DFT results

r²SCAN predicts that Ga2SrSiN4 (I-42m, tetragonal) has a ρ_calc of 5.308 g/cm3, an average distance from each atom to its closest neighbor of 1.902 angstrom, a cell parameter a of 5.095 angstrom, a cell parameter along the c axis of 7.502 angstrom and a mean distance d_avg of the 4 nearest atoms from the Sr site of 2.445 angstrom.

SevenNet-l3i5 (machine-learned potential) predicts that Mg3O2Se (Cc, monoclinic) has a formation energy of -2.0 eV atom⁻¹.

GGA-PBEsol gives RuPt3 (Pm-3m) a formation energy of 0.1 eV atom⁻¹.

r²SCAN predicts that Zn4BeSeTe4 (Imm2, orthorhombic) has a formation energy of -0.6 eV atom⁻¹.

v2-sregTM predicts that Pb7SnTe8 (P4/mmm) has a calculated VBM–CBM gap of 0.6 eV.

HSE predicts that CsTlGeCl5Br (Imm2) has a cell parameter a of 7.200 angstrom, a unit-cell parameter b of 7.509 angstrom, a cell parameter along the c axis of 10.38 angstrom, a ρ_calc of 3.948 g/cm3 and an average distance from each atom to its closest neighbor of 2.598 angstrom.

vdW-DF-cx predicts that PtMnBr6 (R-3, rhombohedral) (remark: not the ground state) has a calculated VBM–CBM gap of 0.6 eV.

PET-OMat-S (machine-learned potential) gives CuCo3Ti4 (Pmmm, orthorhombic) (+3% shear, axes [100] and [010]) (remark: without LO-TO splitting) a highest Γ-point phonon frequency of 295 cm^-1.

HSE predicts that MoPd2Zn (I4/mmm) has a volume of 15 Å^3/atom.

BEEF-vdW gives VIr3 (Pm-3m) a density of electronic states g(E) within roughly 0.2 eV on either side of the Fermi level of 0.578 states/eV per atom and a mean Fermi speed of 4.577 10⁵ m/s.

GGA-PBEsol predicts that ilmenite-type magnesium metastannate (R-3, rhombohedral) has an elastic stiffness c44 of 72.21 GPa, a highest Γ-point phonon frequency of the simulation cell of 615.4 cm^-1, a Poisson's ratio from the Hill-averaged bulk and shear moduli of 0.280, a longitudinal acoustic velocity (polycrystalline average) of 6.782 km s⁻¹, a transverse wave speed cT in a polycrystalline solid of 3.751 km s⁻¹ and a θD from the mean sound velocity of 553.7 K.

GGA-PBEsol predicts that orthorhombic barium indate (uniaxial strain ∥ [100]: +1.2%) (remark: doubtful) has a direction-averaged optical dielectric constant of 4.678 and a mean long-wavelength refractive index of 2.163.

HSE gives Nb2TaC2 (Immm, orthorhombic) a volume of 13 Å^3/atom.

PET-OMAD-S (machine-learned potential) gives AlGa3Sc2N6 (Cmmm, orthorhombic) a polycrystalline shear modulus in the Voigt-Reuss-Hill approximation of 144.7 GPa, a Young's modulus (Voigt–Reuss–Hill average) of 354.4 GPa, a Poisson's ratio from the Hill-averaged bulk and shear moduli of 0.224, a longitudinal acoustic velocity (polycrystalline average) of 8.451 km s⁻¹, a transverse wave speed cT in a polycrystalline solid of 5.038 km s⁻¹ and a θD from the mean sound velocity of 771.9 K.

AM05 predicts that Fe6PbSi (P4/mmm) has a volume of 12 Å^3/atom.

GGA-PBEsol predicts that In2ScYN4 (Cmmm, orthorhombic) has a formation energy of -0.8 eV atom⁻¹.